DFT results

compound; case; method; mean length of the stretching bonds [Å]
(101) surface of α-cristobalite SiO₂ with 4.9 Q³ silanols/nm²; band of the antisymmetric Si-O stretch of O bonded to two Si (one mode per cell) at the reacting site before the step O-SiMe3* + [AlMe2(OiPr)]2 → O-Al2Me3(OiPr)2* + SiMe4 (earlier: SiMe3(NMe2) binds at O-H and loses NMe2 as HNMe2), 1.6 nm² cell; GGA-PBEsol; 1.637